Computed values

rVV10 predicts that As substituting for S (site 2 of 2) in Pt3S2Se2Te2 (space group P3m1) (1 in 8) has a density of states within about 0.4 eV of the Fermi level of 0.329 states/eV per atom. PBEsol gives BaCuSn (space group P6₃/mmc) a density of states within about 0.4 eV of the Fermi level of 0.727 states/eV per atom. r2SCAN predicts that Ba substituting for La in La2Pt4AlGe3 (space group P-4m2) (1 in 8) has a density of states within about 0.4 eV of the Fermi level of 0.514 states/eV per atom. PBEsol predicts that a P-for-Te substitution in Hf₅Te₄ (space group I4/m) (1 of 12 replaced) has a density of states within about 0.4 eV of the Fermi level of 0.579 states/eV per atom. HSE12s gives Mo2GaC MAX phase (space group P63/mmc) a density of states within about 0.4 eV of the Fermi level of 0.450 states/eV per atom. BEEF-vdW predicts that the neutral In vacancy (6-fold site) in BaIn₄Sb₂ (space group C2/m) (simulation box of 28 atoms) (remark: doubtful: the average over energy may be far from the value at the Fermi level itself, and can even change the other way) has a density of states within about 0.4 eV of the Fermi level of 0.413 states/eV per atom. MS2 predicts that a C-for-N substitution (site 1 of 4) in GaAl₂N₂P (space group P3m1) (x_C = 25%) has a density of states within about 0.4 eV of the Fermi level of 0.139 states/eV per atom. rev-vdW-DF2 predicts that Nb2WMoSe8 (space group P3m1) has a density of states within about 0.4 eV of the Fermi level of 0.395 states/eV per atom. vdW-DF3-opt2 gives neutral Pd on the Ga site in Pd₄GaAl₃ (space group R3) (simulation box of 32 atoms) a density of states within about 0.4 eV of the Fermi level of 0.361 states/eV per atom. PBEsol predicts that a Si-for-Sn substitution in PtPd₉Sn₂ (space group P4/mmm) (1 of 8 replaced) has a density of states within about 0.4 eV of the Fermi level of 0.920 states/eV per atom. r2SCAN gives Hf₂Au₂In (space group P4₂/mnm) a density of states within about 0.4 eV of the Fermi level of 0.507 states/eV per atom. PBEsol gives a Fe-for-Hf substitution in Hf₂S (dihafnium sulfide) (space group P6₃/mmc) (1 of 16 replaced) a density of states within about 0.4 eV of the Fermi level of 0.532 states/eV per atom, a spin polarisation near the Fermi level of -14.58 %, a net spin moment of the cell of 3.546 μB and a largest spin moment on one atom of 2.821 μB.